At the r2SCAN+rVV10 level, Li3LaI6 (space group Amm2) shows a density of 4.52 g/cm³, an energy above competing phases of 62 meV/atom and a cohesive energy of 3.25 eV/atom. At the HSE06+D3 level, monoclinic Y2Lu3Tl5O10 (space group C2/m) shows a net moment of 0.00 μB per atom.